Simulation summary

[LC-ωPBE] MgHg5Se4Te2 in P3m1, -1% biaxial strain in the (0001) plane: calculated smallest direct gap = 4.134 eV, energy relative to the unstrained cell = 1.919 meV/atom, mean in-plane stress, positive in tension = -1.039 GPa
[GGA-PBEsol] Rb₂ThPbSeS₃ in Pm, in the K₂ThPbSeS₃ lattice: calculated band gap = 1.63 eV
[GGA-PBEsol] CsAu3Te2 in P-3m1: hole mass (harmonic mean over directions) = 0.623 m_e, shear modulus (Hill average) = 5.44 GPa, Young's modulus (Hill average) = 14.20 GPa, elastic constant C11 = 21.35 GPa, elastic constant C12 = 9.85 GPa
[GGA-PBEsol] TiZr3Nb2N6 in P-6m2 (remark: without LO-TO splitting): highest zone-center phonon frequency = 663 cm⁻¹
[DFT-LDA] Mo₂C in P3̄1m: density of states within about 0.2 eV of the Fermi level = 0.633 states/eV per atom
[PBEsol on HSE06 bands + spin-orbit coupling] B2AsSb in P-4m2 (remark: doubtful): electron mobility at 300 K (mean over directions) = 592.2 cm²/(V s), electron mobility at 300 K (in the basal plane) = 627.6 cm²/(V s), electron mobility at 300 K (across the stress, on average) = 627.6 cm²/(V s), hole mobility at 300 K (mean over directions) = 3346 cm²/(V s), hole mobility at 300 K (in the basal plane) = 3345 cm²/(V s), hole mobility at 300 K (along c) = 3347 cm²/(V s)
[r2SCAN meta-GGA] TiSiC2 in R3m, at 1.5 GPa: lattice constant a = 3.175 Å, lattice constant c = 15.99 Å, density = 3.567 g/cm³, mean distance to the nearest neighbour = 1.925 Å, shortest distance from Si to its first shell of neighbours = 1.893 Å, longest distance from Si to its first shell of neighbours = 1.922 Å
[PET-OMat-S (machine-learned potential)] TaPdGe in P6̄m2: lowest optical phonon at the zone centre (negative if imaginary) = 83.03 cm⁻¹
[GGA-PBEsol] Pb₃MoO₆ in R3̄: hole mass (harmonic mean over directions) = 0.527 m_e, shear modulus (Hill average) = 16.61 GPa, Young's modulus (Hill average) = 46.91 GPa, elastic constant C11 = 114.4 GPa, elastic constant C12 = 74.70 GPa
[r2SCAN meta-GGA] ReRh2 in Cmcm, at 2.5 GPa: lattice constant a = 2.696 Å, lattice constant b = 14.16 Å, lattice constant c = 4.331 Å, density = 15.75 g/cm³, mean distance to the nearest neighbour = 2.656 Å, shortest distance from Rh to its first shell of neighbours = 2.640 Å
[PBEsol+DMFT] CaTiNbIr₂ in I4̄m2: calculated band gap = 0.00 eV
[DFT-LDA] Ca₂ScRuO₆ in Fm3̄m (remark: not the ground state; doubtful): formation energy = -2.78 eV per atom
[HSE06 hybrid DFT] MnFe₂Hf₃Sb₆ in P3̄1m: density of states within about 0.4 eV of the Fermi level = 0.197 states/eV per atom, energy of mixing from MnHfSb2 and FeHfSb2 in the P-3m1 structure = 200.1 meV/atom
[Stillinger-Weber (force field)] Cd₄S₂SeTe in P3m1: volume = 27.6 Å³ per atom
[r2SCAN meta-GGA] SrAuGa₃ in I4mm: resistivity at 300 K = 16.0 μΩ cm
[r2SCAN meta-GGA] Hf2TaN2 in R-3m: resistivity times mean free path, ρλ (along c) = 7.609 10⁻¹⁶ Ω m²
[HSE06 hybrid DFT] Cr3Si in Pm-3n, -3.6% biaxial strain in the (110) plane: lowest optical phonon at the zone centre (negative if imaginary) = 226.0 cm⁻¹
[PET-OMat-S (machine-learned potential)] Y₂N in I4₁/amd: lowest optical phonon at the zone centre (negative if imaginary) = 124.7 cm⁻¹
[GGA-PBEsol] MoPb₂ in I4/mcm: formation energy = 0.36 eV per atom
[PET-OMAD-S (machine-learned potential)] Sc₈Zr₂ZnHg in I4/mmm: lowest optical phonon at the zone centre (negative if imaginary) = 59.93 cm⁻¹
[r2SCAN meta-GGA] Sr₂ScBiO₆ in R3̄ (remark: doubtful): hole mass (harmonic mean over directions) = 3.107 m_e
[r2SCAN meta-GGA] HfNbF₆ in Fm3̄m (remark: doubtful: a missing or small moment may come from starting with too little spin, or none): density = 4.465 g/cm³, mean distance to the nearest neighbour = 2.038 Å, lattice constant a = 8.307 Å, mean distance from the Nb site to its 6 nearest neighbours = 2.129 Å
[GGA-PBEsol] inverse Heusler Mn2CoSi in F-43m: volume = 10.7 Å³ per atom
[HSE06 hybrid DFT] TiTaWRu in P4mm: calculated band gap = 0.00 eV